According to HSEsol, Rb2Te5 (space group C2/m, monoclinic) has a calculated smallest direct gap of 1.161 eV.
At the TASK level, Mg3Cd5S5Te3 (space group P3m1, trigonal) (at the lattice parameters of Mg3Zn5S5Te3) shows a calculated smallest direct gap of 0.693 eV.